Simulation summary

- PtCo3N [Pm-3m]: r2SCAN first-neighbor distance r(Co–N) 1.90 Å, first-neighbor distance r(Co–Pt) 2.68 Å
- PtSc2B6 [Pbam]: r2SCAN ωp 2.26 eV, RMS Fermi velocity 2.69 ×10⁵ m/s, resistivity–mean free path product (ρλ) 27.9 ×10⁻¹⁶ Ω m², lowest plasma frequency ωp 2.03 eV, maximum plasma energy ħω_p 2.56 eV, best-axis ρλ 21.9 ×10⁻¹⁶ Ω m²
- Ga2Ni2Si [P-3m1]: r2SCAN density of states at the Fermi energy 0.24 per eV per atom
- Sn2BiSb2 [R-3m]: r2SCAN+rVV10 reflectance at 450 nm 91 %, reflectance at 550 nm 91 %, reflectance at 633 nm 91 %, reflectance at 650 nm 91 %
- CuEr2B4O10 [P21/c]: r2SCAN+U ⟨V_Bader⟩(Er) 12.2 Å³, ⟨V_Bader⟩(Cu) 8.9 Å³, ⟨V_Bader⟩(B) 1.2 Å³, ⟨V_Bader⟩(O) 11.4 Å³
- Li3AlB2O6 [P-1]: r2SCAN B/G 1.71, vl 7.38 km/s, vt 4.23 km/s, mean sound speed 4.70 km/s, ΘD 661 K, glass limit of κ_lat 2.0 W/mK
- Y8Sb3AsTe4 [R-3m]: r2SCAN+rVV10 absorption cross section per unit volume of a small sphere in water from 400 to 700 nm 11 μm²/μm³, absorption cross section per unit volume of a small sphere in water from 700 to 1350 nm 17 μm²/μm³
- Sn3Pt4ScLa2 [P-4m2], 119Sn Mössbauer spectrum: r2SCAN mean isomer shift δ with respect to CaSnO3 or SnO2 1.52 mm/s